{"formula": "ordered Mn2Ga0.5Al0.5", "sg": "P-1", "xc": "r²SCAN", "elongation of the equilibrium crystal habit": 1.11, "Wulff shape flatness": 1.05, "⟨γ⟩_Wulff [J m-2]": 1.539, "formation energy ΔE_f for a 5 nm crystallite [eV atom⁻¹]": -0.011, "sphericity of the Wulff shape": 0.92}
{"formula": "Ag4Al8HTb4", "sg": "P2", "case": "without spin polarization", "xc": "r²SCAN", "cell volume per atom [Å³/atom]": 18.7}
{"formula": "Ag23CuO32P8", "sg": "I-4", "xc": "r²SCANh", "theoretical density [g/cc]": 6.37, "signed distance to the hull of all other phases (positive above) [meV atom⁻¹]": 20}
{"formula": "IrO6Y3", "sg": "R-3", "xc": "PBE0", "E_f [eV atom⁻¹]": -2.96}
{"formula": "TlBSe3", "sg": "Cc", "xc": "HSE06", "HSE06 hole complexity factor": 1.3, "HSE06 hole effective mass along the lightest direction [m_0]": 0.70, "maximum effective mass of holes over all directions with the HSE06 hybrid functional [m_0]": 2.79, "minimum vertical separation between the two highest valence bands near the VBM (HSE06) [eV]": 0.53, "assured hole complexity factor calculated with the HSE06 hybrid functional": 1.3, "assured hole density-of-states effective mass (HSE06) [m_0]": 1.25}
{"formula": "orthorhombic SiAs2", "sg": "Pbam", "xc": "r²SCAN+rVV10", "calculated direct band gap [eV]": 1.29}
{"formula": "AlAsSZn", "sg": "Pmn21", "xc": "HSE06", "calculated direct band gap [eV]": 2.60, "calculated E_gap with SO coupling [eV]": 2.56}
{"formula": "ordered Mg0.5Zn0.5O", "sg": "P3m1", "case": "neutral Zn-site vacancy (V_Zn)", "xc": "r²SCAN+rVV10", "total magnetic moment change ΔM upon vacancy formation [μB]": 2}
{"formula": "Bi2La3Se", "sg": "P-3m1", "xc": "r²SCAN+rVV10", "E_f [eV atom⁻¹]": -1.61}
{"formula": "GeLiSbSe3", "sg": "P21/c", "xc": "r²SCAN+rVV10", "cell volume per atom [Å³/atom]": 23.5}
{"formula": "La8O24Sc7V", "sg": "P-1", "case": "(021) surface plane", "xc": "r²SCAN", "ionisation energy [eV]": 3.60}
{"formula": "AgC2LaO6", "sg": "C2/c", "case": "(22-1) surface plane", "xc": "HSE06, as a correction to r²SCAN+rVV10", "ionization energy of the lowest-energy surface (HSE06) [eV]": 7.24, "HSE06 electron affinity [eV]": 2.26}